Calculated properties

According to r²SCAN, orthorhombic Eu-Rh-Sn compound EuRhSn2 (space group Cmcm) has a net spin moment of 1.74 Bohr magnetons per atom.
At the r2SCAN+U level, monoclinic cesium cobalt oxide Cs3Co2O5 (space group C2/m) shows a ΔHf of -1.40 eV atom⁻¹.